Calculated properties

Task: estimate the PBEsol+DMFT result for FePtO2 (R-3m).
Answer: largest lasting moment of a d shell in the paramagnet 4.706 μB and largest instantaneous moment of a d shell 4.734 μB

Q: What does GGA-PBEsol give for Br substituting for Cl in Rb2NbCl6 (Fm-3m) (1 in 24)?
A: The substitution energy is 0.39 eV.

Task: estimate the HSE result for neutral antisite Rb on the K sublattice in ordered Rb0.5K0.5CdAs (P4mm) (24-atom cell).
Answer: calculated widest gap near the Fermi level 0.811 eV and calculated gap between filled and empty levels 0.811 eV

Q: What does HSE give for the Mo2Nb2TaSi10 (010) surface (Fmmm) (8.0 Å film)?
A: The density of states within about 0.2 eV of the Fermi level is 0.292 states/eV per atom.

Q: What does HISS give for the ZnCdMgTe3 (010) surface (Imm2) (11.2 Å film) (remark: doubtful: it includes the strain energy of another functional's geometry)?
A: The surface energy is 0.31 J/m2.

Task: estimate the GGA-PBEsol result for a Sn dopant on a Mo site in molybdenum monophosphide (P3m1) (1 in 18).
Answer: density of states within about 0.4 eV of the Fermi level 0.435 states/eV per atom

Q: What does r²SCAN give for the GaNiRuV (100) surface (I-4m2) (7.6 Å film)?
A: The calculated band gap is 0.00 eV.

Q: What does HSE give for a slab model of the (110) surface of GaCuLaCa (about 10 Å thick)?
A: The calculated band gap is 0.00 eV.

Task: estimate the BEEF-vdW result for YLaSi2O7 (C2) (remark: doubtful: the cell and its end members may not have kept one structure).
Answer: energy of mixing from Y2Si2O7 and La2Si2O7 in the C2/m structure -2.581 meV/atom

Task: estimate the PET-OMat-S (machine-learned potential) result for InRh3Mg2 (Cmmm).
Answer: shear modulus (Hill average) 63.75 GPa, Young's modulus (Hill average) 163.7 GPa, Poisson's ratio (Hill average) 0.284, longitudinal speed of sound in a polycrystal 5.054 km/s, transverse speed of sound in a polycrystal 2.778 km/s and elastic Debye temperature 367.2 K

Task: estimate the HISS+SOC result for the AlPt2Y3Mg3 (10-10) surface (P-62m) (19.3 Å film) (remark: doubtful: it includes the strain energy of another functional's geometry).
Answer: surface energy 1.27 J/m2

Q: What does DFT-LDA give for Br substituting for O in MgO2 (Pa-3) (1 in 32)?
A: The net spin moment of the cell is 1 μB and the largest spin moment on one atom is 0.579 μB.

Q: What does GGA-PBEsol give for ordered Hf0.5Ti0.5Si2 (Pmma)?
A: The density of states within about 0.4 eV of the Fermi level is 0.272 states/eV per atom, the shear modulus (Hill average) is 107.9 GPa, the Young's modulus (Hill average) is 257.8 GPa, the Poisson's ratio (Hill average) is 0.194, the longitudinal speed of sound in a polycrystal is 6.722 km/s and the transverse speed of sound in a polycrystal is 4.141 km/s.

Task: estimate the r²SCAN result for the Ag2Pd5Zr (100) surface (I4/mmm) (6.0 Å film).
Answer: density of states within about 0.2 eV of the Fermi level 0.493 states/eV per atom

Q: What does GGA-PBEsol give for Hg substituting for Tl in CsTlTe (P3m1) (1 in 9) (remark: doubtful)?
A: The net spin moment of the cell is 0.246 μB and the largest spin moment on one atom is 0.036 μB.

Task: estimate the r2SCAN+D3(BJ) result for a neutral Te vacancy in Sn2S3Te (P3m1) (24-atom cell).
Answer: mean outward shift of the defect site's first shell of neighbours -0.037 Å and largest shift of a host atom 0.160 Å

Task: estimate the GGA-PBEsol result for a neutral F interstitial in VTl2F6 (Fm-3m) (36-atom cell, from the pure elements).
Answer: formation energy 0.19 eV

Task: estimate the GGA-PBEsol result for Mg5Pt3 (I4/mcm) (remark: without LO-TO splitting).
Answer: highest zone-center phonon 442 cm-1

Task: estimate the SCAN+rVV10 result for Ga6In2AsSe7 (P1) (far pair) (remark: doubtful: it includes the strain energy of another functional's geometry).
Answer: interaction energy of the pair (negative for attraction) -0.188 eV

Q: What does r2SCAN-L give for Pd3Pt3Pb14 (R3m)?
A: The calculated band gap is 0.00 eV.

Q: What does HSE give for RhTa8 (I4/mmm)?
A: The density of states within about 0.2 eV of the Fermi level is 0.706 states/eV per atom.

Task: estimate the GGA-PBEsol result for SrBaPBr (R3m) (remark: doubtful).
Answer: mean electronic relative permittivity 5.869 and long-wavelength refractive index (mean over directions) 2.423

Task: estimate the HISS result for the Al3NiSc3Si2 (10-10) surface (P-62m) (17.0 Å film).
Answer: work function 3.40 eV

Task: estimate the DFT-LDA result for P substituting for O in MoO2 (Fm-3m) (1 in 32) (remark: doubtful: the moment doesn't fit the electron count, so bands are partly filled on this k-mesh).
Answer: net spin moment of the cell 22.17 μB and largest spin moment on one atom 1.017 μB

Q: What does r²SCAN give for a Li dopant on a Ga site in GaCu7Si2 (I4/mmm) (1 in 5)?
A: The density of states within about 0.4 eV of the Fermi level is 0.284 states/eV per atom.

Q: What does GGA-PBEsol give for ordered AlP0.25As0.25Sb0.5 (Cm)?
A: The volume is 25.2 Å³/atom.

Q: What does HISS give for the (11-20) surface of PbMn2Cl6 (P-31m) (6.4 Å film)?
A: The magnetic moment is 1.11 μB/atom.

Q: What does r2SCAN+SOC give for Pd2ZrBaSb2 (P-3m1)?
A: The density of states within about 0.2 eV of the Fermi level is 0.438 states/eV per atom.

Task: estimate the HSE result for the Pt2Rh (001) surface (I41/amd) (5.8 Å film) (remark: doubtful: it includes the strain energy of another functional's geometry).
Answer: surface energy 2.35 J/m2

Q: What does r2SCAN+rVV10 give for Te substituting for Br (site 1 of 2) in KSr2InBr6 (R3) (1 in 18)?
A: The substitution energy is 2.54 eV.

Q: What does DFT-LDA give for the LaOH (110) surface (F-43m) (11.9 Å film)?
A: The calculated band gap is 2.98 eV.

Q: What does GGA-PBEsol give for a Rb dopant on a Cs site in TcCsCl6 (R-3m) (1 in 4) (remark: doubtful: the average over energy may be far from the value at the Fermi level itself, and can even change the other way)?
A: The density of states within about 0.4 eV of the Fermi level is 0.860 states/eV per atom.